Calculated properties

Compound  Symmetry  Case  Functional  Remark  Result  experimental value
the reaction CH2CH2OH* → CH2CHOH* + H* on Ru(0001)  -  -  optB88-vdW//rev-vdW-DF2  the same calculation in rev-vdW-DF2 missed its lab check  activation barrier from the adsorbed reactant 0.57 eV  -
a-Ga<sub>2</sub>O<sub>3</sub>  -  O atom (bonded to 4 Ga at 1.82 to 2.28 Å), defect-free quenched configuration #2  r2SCAN with semicore states  such values missed their lab check; a learned potential made the glass  quadrupole coupling C_Q of ¹⁷O 2.60 MHz  -
fluorine substituting for oxygen in amorphous indium gallium zinc oxide (In:Ga:Zn = 3:1:1)  -  +1 charge state, F as fluoride coordinated to three In atoms at 2.12, 2.18 and 2.24 Å  DFT (r2SCAN)  a learned potential made the glass  highest harmonic wavenumber of the defect's atoms, with the host held 442 cm-1; Bader charge of that F -0.80 e  -
a-InGaZnO<sub>4</sub>  -  Zn atom (bonded to 4 O; 2.51 Å from the defect) at interstitial H (charge +1; as a hydroxyl; nearest metals Ga at 2.5 Å, Zn at 2.5 Å, Zn at 2.7 Å, Ga at 2.8 Å and Ga at 3.0 Å)  HSE06 on r2SCAN geometries  such values missed their lab check; a learned potential made the glass; includes a lasting rearrangement of the glass; the sign means little, as η is near 1  quadrupole coupling C_Q of ⁶⁷Zn -15.8 MHz  -
monoclinic zirconium(IV) oxide  P2<sub>1</sub>/c, #14  osmium-for-zirconium substitution, total magnetization (μB): 2 for q = 0, 1 for q = -1  hybrid DFT (HSE06)  -  transition level above valence band (0/-1) 3.56 eV; transition level below conduction band (0/-1) 1.73 eV  -
adsorbed W(CH<sub>3</sub>)<sub>5</sub> on Si-terminated tetragonal WSi<sub>2</sub>(112)  -  -  rev-vdW-DF2  this method missed its lab check  formation energy (against W(s), CH4(g) and H2(g)) 5.05 eV  -
β-Si<sub>3</sub>N<sub>4</sub>(0001) (NH<sub>2</sub>: 6.0 nm⁻², NH: 6.0 nm⁻²)  -  etch step (*N)2(*NH)Ge(NH2) + HCl(g) → (*N)2(*NH)GeCl + NH3(g) (HCl replacing NH2; Ge in place of the reacting Si atom), 1.50 nm² surface cell  r2SCAN+rVV10  -  highest occupied level of the slab (before the step, relative to vacuum) -4.27 eV; lowest unoccupied level of the slab (before the step, relative to vacuum) -0.57 eV; highest occupied level of the slab (after the step, with any gaseous product gone, relative to vacuum) -4.55 eV; lowest unoccupied level of the slab (after the step, with any gaseous product gone, relative to vacuum) -0.66 eV  -
amorphous Ga-Zn oxide (Ga:Zn = 5:1)  -  O atom (bonded to 4 Ga; 3.63 Å from the defect) at interstitial H (charge -1; as H on metal; nearest metals Ga at 1.6 Å, Ga at 2.5 Å, Ga at 2.8 Å, Ga at 3.0 Å and Ga at 3.3 Å)  DFT (r2SCAN)  such values missed their lab check; a learned potential made the glass; usually not the lowest form at this charge  quadrupole coupling C_Q of ¹⁷O 2.27 MHz; field-gradient asymmetry η 0.53  -
CH<sub>3</sub>C(CH<sub>3</sub>)NC(CH<sub>3</sub>)N(a) → CH<sub>3</sub>C(CH<sub>2</sub>)NC(CH<sub>3</sub>)N(a) + H(a) on NiAl(110)-Al/Ni  -  -  harmonic transition-state theory on rev-vdW-DF2  this method missed its lab check on barriers  log10 of the forward rate constant in s⁻¹ (200 °C) 7.2; log10 of the forward rate constant in s⁻¹ (300 °C) 8.2; log10 of the forward rate constant in s⁻¹ (400 °C) 8.9; log10 of the backward rate constant in s⁻¹ (300 °C, per site at unit coverages) 7.0  -
Ge–Cl bond cleavage in Ge(OH)<sub>3</sub>-Cl by OH⁻ in aqueous solution  -  explicit solvation by 3 further H2O, 1 mol dm⁻³ etchant, by an associative mechanism  DLPNO-CCSD(T)/CBS//B3LYP-D4 plus ωB97M-V/SMD solvation  this method missed its lab check; in ωB97M-V/SMD it lies below a neighboring minimum, so is no barrier from that side  Gibbs energy of the first transition state relative to the separated reactants (Ge-O forms, 25 °C) 5.8 kJ/mol; Gibbs energy of the second transition state relative to the separated reactants (H transfer, 25 °C) 21.4 kJ/mol; Gibbs energy of the third transition state relative to the separated reactants (Ge-Cl breaks and 2 H transfers, 25 °C) 21.1 kJ/mol  -
GeH(NH<sub>2</sub>)<sub>2</sub>⁺ formation from gas-phase GeH<sub>2</sub>(NH<sub>2</sub>)<sub>2</sub> (e⁻ + GeH<sub>2</sub>(NH<sub>2</sub>)<sub>2</sub> → GeH(NH<sub>2</sub>)<sub>2</sub>⁺ + H + 2e⁻)  -  -  ωB97M-V//ωB97X-D3(BJ)  not checked against measurements  thermochemical threshold energy at 0 K 9.66 eV  -
tungsten(IV) chloride  C2/m, #12  -  rev-vdW-DF2  not checked against measurements; has imaginary modes  formation energy -1.02 eV per atom  formation enthalpy -443.5 kJ/mol, or -0.91931 eV/atom
Si-H scission by F⁻(aq) (SiGe model cluster: Si(GeH<sub>3</sub>)(OH)<sub>2</sub>-H)  -  explicit solvation by 3 further H2O, 1 mol dm⁻³ etchant, by an associative mechanism  LC-ωPBE-D3(BJ)/SMD//B3LYP-D4  this method missed its lab check  Gibbs energy of the reactant complex relative to the separated reactants (25 °C) 22.1 kJ/mol; Gibbs energy of the first transition state relative to the separated reactants (Si-F forms, 25 °C) 45.5 kJ/mol; Gibbs energy of the first intermediate relative to the separated reactants (adduct, 25 °C) 36.1 kJ/mol; Gibbs energy of the second transition state relative to the separated reactants (Si-H breaks, 25 °C) 79.5 kJ/mol; Gibbs energy of the second intermediate relative to the separated reactants (with the bond broken and a new group on the center, 25 °C) 65.1 kJ/mol; Gibbs energy of the third transition state relative to the separated reactants (H transfer, 25 °C) 80.5 kJ/mol  -
fluorine substituting for oxygen in amorphous indium gallium zinc oxide (In:Ga:Zn = 1:1:2)  -  charge +1, as a fluoride ion, with F bonded to Zn at 2.04 Å, Zn at 2.10 Å, Zn at 2.17 Å, Ga at 2.34 Å  DFT (r2SCAN)  a learned potential made the glass  highest harmonic wavenumber of the defect's atoms, with the host held 342 cm-1; Bader charge of that F -0.80 e  -
gas-phase dissociative ionization e⁻ + TeH(SiMe3) → Te(SiMe3)⁺ + H + 2 e⁻  -  -  ωB97M-V//ωB97X-D3(BJ)  not checked against measurements  thermochemical threshold energy at 0 K 10.63 eV  -
amorphous HfO<sub>2</sub> surface with OH at an areal density of 6.7 nm⁻²  -  C atom (bonded to 3 H and Si; one of 3 alike) of intact adsorbed SiHMe3, 0.84 nm⁻² coverage  HSE06 ΔSCF on r2SCAN+rVV10 geometries  not checked against measurements; one small patch, and a learned potential made the glass  core-level C 1s binding-energy shift (relative to C bonded to 3 H and Si in gaseous SiHMe3) -0.83 eV  -